formula, case, functional, remark, ⁹³Nb quadrupole coupling constant e²Qq/h [MHz]
m-HfO2, "Nb_Hf-C_O pair, charge -2, spin 1/2, on the O site with 4 Hf at a mean 2.20 Å, about C1 symmetry, nucleus: Nb with 1 C at 1.99 Å and 6 O at 2.10 to 2.36 Å, part of the defect and with the most spin", r²SCAN on HSE06 geometries, not checked against measurements, 95.3
monoclinic ZrO2, "F_i-Nb_Zr pair, charge -2, spin 1, about C1 symmetry, nucleus: Nb with 7 O at 2.07 to 2.35 Å, part of the defect and with the most spin", PBEsol on HSE06 geometries, not checked against measurements, -54.4